Calculated properties

2H-BaNiO3 (space group P63/mmc), -2% uniaxial strain along [0001] | DFT-HSE06 | strain averaged over the two transverse directions 0.302 %
hexagonal CdScAu2Si2 (space group P-6m2) | DFT-HSE06 | compression modulus 106 GPa
rhombohedral CrMo3Ru2 (space group R-3m) | HSE12s | density of states within about 0.4 eV of the Fermi energy 0.560 states/eV per atom | polycrystalline shear modulus in the Voigt-Reuss-Hill approximation 122.6 GPa | VRH Young's modulus 321.5 GPa | highest zone-center phonon frequency of the computed cell 396.8 cm-1 | mixing enthalpy with respect to Fd-3m Cr2Ru and Fd-3m Mo2Ru -14.71 meV/atom | Voigt-Reuss-Hill Poisson ratio ν_VRH 0.311
trigonal ordered Hf0.5Ti0.5SeTe (space group P-3m1) | r²SCAN+D3(BJ) | density of states within about 0.2 eV of the Fermi energy 0.408 states/eV per atom
orthorhombic ordered Sn0.375Ge0.625 (space group Pmm2) | DFT-HSE06 | volume 27 Å^3/atom
tetragonal CuHg2BS4 (space group I-4), +0.75% [100] uniaxial strain | DFT-r2SCAN (remark: without LO-TO splitting) | highest-frequency Γ mode without LO–TO splitting 598 cm-1
tetragonal TiCu3In2 (space group P4/mmm) | HSE12s | magnetization M 0.2 μB per atom
tetragonal LiNaO (space group P4/nmm) | DFT-PBEsol | calculated band gap 2.2 eV